First-principles data

Compound; System; Method; Remark; Result
α-cristobalite SiO2(101) with 4.9 single silanols per nm²; "surface O atom (bonded to Si, and to Mo of the adsorbate; 0.1 Å above the adsorbate-free surface's top heavy atom) beside the adsorbed product of the step O-MoOCl3* + H2O → O-MoOCl2(OH)* + HCl (earlier: MoOCl4 binds at O-H and loses Cl as HCl), coverage 0.61 per nm²"; r2SCAN ΔSCF on r2SCAN+rVV10 geometries; "its lab check passed, but had no case like this; the product may have lower forms"; "O 1s XPS binding energy referred to the vacuum level of the surface before adsorption and calibrated to a single measured peak 537.42 eV; oxygen 1s core-electron binding energy shift (ΔCEBE) from the same level in the substrate -0.56 eV; O 1s BE shift from the substrate line (initial-state part only) 0.42 eV; O 1s final-state shift vs. the substrate line -0.98 eV"
H_i in low-density a-InGaZnO4 (ρ = 5.53 g/cm³); model 5 (168 atoms/cell); HSE06 (relaxed in HSE06) + transition-state theory with r2SCAN prefactors; "a learned potential made the glass; the activation energy is too high, to judge by measurements"; "base-10 logarithm of the defect diffusivity in cm²/s at 100 °C in the +1 charge state -21.5; base-10 logarithm of the defect diffusivity in cm²/s at 200 °C in the +1 charge state -17.3; base-10 logarithm of the defect diffusivity in cm²/s at 300 °C in the +1 charge state -14.6; base-10 logarithm of the defect diffusivity in cm²/s at 400 °C in the +1 charge state -12.7"